Computed values

Task: estimate the optB88-vdW//rev-vdW-DF2 result for surface SiH3CH3 splitting into CH3 and SiH3, all adsorbed, on Ni/Si-terminated NiSi(111) precovered with 1.9 C5H5 (Cp) per nm² (lateral cell area: 1.54 nm²) (remark: the same calculation in rev-vdW-DF2 missed its lab check on clean surfaces' barriers; the clean surface was searched harder than the layer; only an estimate, as no saddle converged; the clean surface's cell may differ in width; it binds differently on the clean surface).
Answer: transition-state destabilization relative to the clean surface, both energies referenced to the gas (positive = less stable) -0.39 eV

Q: What does HSE06 hybrid DFT give for Hf_Al–Hf_Al in θ-Al2O3 (C2/m, monoclinic) (charge state +1, total spin 1/2, on two Al sites coordinated by 6 and 6 O atoms at average distances of 1.93 and 1.93 Å respectively, approximate point group Cs)?
A: The total spin population on the Al atoms is 0.03 electrons, the total spin population on the Hf atoms is 0.69 electrons and the total spin population on the O atoms is 0.28 electrons.

Task: estimate the HSE06 hybrid DFT result for Sr_Zr–N_O in monoclinic O2Zr (charge +2, spin 1/2, on the O site with 3 Zr at a mean 2.09 Å, about C1 symmetry, nucleus: Zr with 7 O at 2.01 to 2.35 Å, 3.15 Å from the atom with the most spin) (remark: the isotropic part lacks core polarization).
Answer: anisotropic component (A∥ − A_iso)/2 of the ⁹¹Zr hyperfine tensor -2.21 MHz

Q: What does PBE0-D3(BJ)/SMD//B3LYP-D4 give for the wet-etch step in which liquid water breaks the Si-H bond of the silicon model cluster Si(SiH3)3-H (+4 explicit H2O, pure H2O, associative) (remark: this method missed its lab check)?
A: The effective activation Gibbs energy at 25 °C (maximum rise above the lowest preceding minimum, reactants included) is 119.1 kJ/mol and the log10 k (Eyring, per bond, k in s⁻¹, 25 °C, pure water) is -8.1.

Q: What does DD-PBE0 on HSE06 geometries give for Cu_i–Si_Hf in monoclinic HfO2 (charge +2, spin 1/2, about C1 symmetry, nucleus: Cu with 5 O at 1.91 to 2.24 Å, 1 Si at 2.52 Å and 1 Hf at 2.74 Å, part of the defect and with the most spin) (remark: transition-metal guests' couplings missed their lab check; much of the isotropic part may be the PAW potential's error; the orbital term is left out, and may be large)?
A: The isotropic ⁶³Cu HFCC is -308 MHz.

Q: What does ωB97X-D3(BJ) give for the reactant-side complex (gas-phase ligand exchange, Nb(CH3)3F2 + Al(CH3)3 → Nb(CH3)4F + Al(CH3)2F) (multiplicity: singlet)?
A: The d(Nb–F) for the bond broken by the reaction is 1.97 Å, the Mayer bond order of the reaction's scissile Nb–F bond is 0.60, the d(Al–C) for the bond broken by the reaction is 1.98 Å, the Mayer bond order of the reaction's scissile Al–C bond is 1.02, the distance between the Nb and C atoms that become bonded in the reaction is 3.69 Å and the Mayer bond order of the new Nb–C bond made by the reaction is 0.04.

Q: What does r2SCAN on r2SCAN+rVV10 geometries give for the adsorbed product of the step ZnEt2 → ZnEt* + Et* on clean AlN(10-10) surface (adsorbate coverage of 1.08 per nm²) (remark: the product may have lower forms)?
A: The adsorption-induced vacuum level shift ΔE_vac (relative to the surface without adsorbate) is -0.43 eV.

Task: estimate the transition-state theory with Eckart tunneling on ωB97M-V//ωB97X-D3(BJ) result for the gas-phase reaction Si(OCH3)3(CH2CH2CH3) + cyclo[NHSiH2NHSiH2] → Si(OCH3)2(CH2CH2CH3)(NHSiH2NHSiH2OCH3) (second reactant: a molecular model of a silazane ring of two Si; surface modeled: silicon nitride) (remark: not checked against measurements; a structure keeps a stray imaginary mode; a lower saddle may exist).
Answer: common logarithm of the limiting high-pressure reaction probability per collision at 100 °C -10.9, common logarithm of the limiting high-pressure reaction probability per collision at 200 °C -10.3, common logarithm of the limiting high-pressure reaction probability per collision at 300 °C -9.9 and common logarithm of the limiting high-pressure reaction probability per collision at 400 °C -9.6